Simulation summary

With DFT-PBEsol, we obtain for Rb2WBr2I4 [I4/mmm, no. 139] a formation enthalpy of -1.0 eV atom⁻¹.
Calculations on CuCdHgGaSe4 [I-4, no. 82] with WC (remark: doubtful: it includes the strain energy of another functional's geometry) yield a formation enthalpy of -0.4 eV atom⁻¹.